crystal	case	theory	remark	result
OH-terminated amorphous SiO<sub>2</sub> (4.1 OH nm⁻²)	etch step (*O)2SiCl2 + HCl(g) → (*O)SiCl3 + *OH (HCl breaking the Si-O back bond; once the site has reacted with 1 HCl), Si site, starting coordination 2 O (1.60, 1.61 Å) + 2 Cl (2.03, 2.04 Å), rupture of the 1.61 Å bond, lateral cell area 1.45 nm²	r²SCAN+rVV10	not checked against measurements; one patch of a glass that a learned potential made; one site of one small amorphous model; the surface is metastable, as it has a lower form	ΔE<sub>ads</sub> prior to reaction (< 0 when bound) -0.40 eV; ΔE<sub>rxn</sub> from isolated reactants to product -0.14 eV
otherwise H-passivated Si(001)-2×1 surface with rebonded SB steps	reaction SiHCl3(g) → SiHCl2* + Cl* (dissociative adsorption) at two neighbouring rebonded atoms at a step's foot (bare Ge and bare Ge), surface cell area 4.73 nm²	RPBE//r²SCAN+rVV10	not checked against measurements	adsorption energy of the reactant before it reacts (negative values mean binding) 0.25 eV; energy of reaction, from isolated reactants to product -1.10 eV
otherwise H-passivated Si(001)-2×1 surface	reaction Ge2H6(g) → GeH3* + GeH3* (dissociative adsorption; GeH3 goes to the Si atom and GeH3 to the Sn atom) at the two atoms of one dimer (bare Si and bare Sn), surface cell area 2.36 nm²	HSE06-D3(BJ)//r²SCAN+rVV10	not checked against measurements	adsorption energy of the reactant before it reacts (negative values mean binding) -0.80 eV; energy of reaction, from isolated reactants to product -2.38 eV
adsorbate-free InP(110)	reaction PH2C(CH3)3(g) → PHC(CH3)3* + H* (dissociative adsorption; PHC(CH3)3 goes to the In atom and H to the P atom) at two top atoms that surface each other across a trough (bare In and bare P), 1.47 nm² surface cell	RPBE//r²SCAN+rVV10	not checked against measurements	ΔE<sub>ads</sub> of the pre-reaction complex (negative when bound) -0.29 eV; reaction energy ΔE<sub>r</sub> with respect to the isolated reactants 0.21 eV
clean (0001)-oriented β-Si<sub>3</sub>N<sub>4</sub> surface	etch step *NH + HF(g) → F (on 1 Si) + *NH-H (HF splitting its H-F bond; once the site has reacted with 1 HF), 1.50 nm² supercell	r²SCAN+rVV10	not checked against measurements; the surface is metastable, as it has a lower form	ΔE<sub>ads</sub> prior to reaction (< 0 when bound) -0.62 eV; ΔE<sub>rxn</sub> from isolated reactants to product -2.77 eV
Ge(100)-(2×1) with each dimer carrying OH on one atom and H on the other, OH always on the same side of the row	reaction O-H* + MoO2Cl2 → O-MoO2Cl* + HCl (first ligand exchange), surface cell area 1.28 nm²	RPBE//r²SCAN+rVV10	not checked against measurements	adsorption energy of the reactant before it reacts (negative values mean binding) 0.08 eV; ΔE<sub>rxn</sub> from the separated reactants to the separated products 0.40 eV; reaction energy ΔE, separated reactants → adsorbed products (before desorption) 0.53 eV; desorption energy of the gaseous product -0.13 eV
H-terminated Si(110) (one H per surface Si atom)	etch step (*Si)(*SiH)2SiH + HF(g) → (*Si)(*SiH)SiHF + *SiH2 (HF breaking the Si-Si chain bond), 1.25 nm² supercell	RPBE//r²SCAN+rVV10	not checked against measurements	ΔE<sub>ads</sub> prior to reaction (< 0 when bound) 0.00 eV; ΔE<sub>rxn</sub> from isolated reactants to product 0.31 eV
4H-SiC(0001) with bilayer-height steps and H termination away from the reaction site	reaction C2H4(g) → C2H4* (addition to dangling bonds; one C atom bonds to each site) at an atom of a step's edge and a top atom bonded to it (bare C and bare Si), surface cell area 2.62 nm²	r²SCAN+rVV10	not checked against measurements	adsorption energy of the reactant before it reacts (negative values mean binding) -0.67 eV; energy of reaction, from isolated reactants to product -2.53 eV